Simulation summary

At the HSE06+D3 level, an ultrathin sheet of SnSe2 in R-3m (1 layer thick) shows an electron affinity χ of 5.01 eV. Experiment gives SnSe2 (P-3m1) an electron affinity of 5.18 eV (n-type).
At the SOGGA level, the (100) face of ordered Mg0.4Cd0.6S in I-4m2 (8.2 Å thick layer) shows an electron affinity χ of 3.93 eV.
According to r²SCAN, the (010) face of BiYO4 in C2/c (16.6 Å thick layer) has an electron affinity χ of 6.09 eV.
At the r2SCAN+rVV10 level, the (100) face of Hg2CuBS4 in I-4 (13.6 Å thick layer) shows an electron affinity χ of 5.24 eV.
At the GGA-PBEsol level, the (010) face of CrSrBaO4 in P21/m (14.4 Å thick layer) shows an electron affinity χ of 2.71 eV.
At the LDA level, the (010) surface of KAsF6 in C2/m (15.4 Å film) shows an electron affinity χ of 4.35 eV.
According to GGA-PBEsol, the (110) face of GeSiC in I41md (4.7 Å thick layer) has an electron affinity χ of 3.23 eV.
According to GGA-PBEsol, an ultrathin sheet of ordered PtS1.5Se0.5 has an electron affinity χ of 4.54 eV.
At the GGA-PBEsol level, the (11-20) face of Pb2MgSSe2 in P3m1 (4.1 Å thick layer) shows an electron affinity χ of 3.04 eV.
At the GGA-PBEsol level, the (110) surface of TiSnS4 in Imma (10.0 Å film) shows an electron affinity χ of 5.36 eV.
At the SCAN+rVV10 level, the (010) face of HgCd4S3Te2 in Cm (8.6 Å thick layer) shows an electron affinity χ of 4.15 eV.
At the HSE level, the (100) face of HgCd2Te3 in Pmn21 (4.6 Å thick layer) shows an electron affinity χ of 3.28 eV.
According to rSCAN, the (111) face of Tl2PdCl6 in Fm-3m (11.2 Å thick layer) has an electron affinity χ of 5.82 eV.
At the r²SCAN level, the (010) surface of BeHg5Te6 in Cm (20.2 Å film) shows an electron affinity χ of 4.47 eV.
According to GGA-PBEsol, the (11-20) face of Zn3HgS3Se in R3m (9.8 Å thick layer) has an electron affinity χ of 4.27 eV.
According to rVV10, an ultrathin sheet of ordered HfS1.5Se0.5 in Pm (1 layer thick) has an electron affinity χ of 5.21 eV.